Computed values

Compound; System; Method; Bader charge on the reacting I atom in the transition state [e]
Ru(0001) with 1.0 I/nm² on the terrace; etch step *RuI + *I → RuI2(g) (the Ru is an adatom, and takes I from the terrace), 1.01 nm² surface cell; r2SCAN+rVV10; -0.25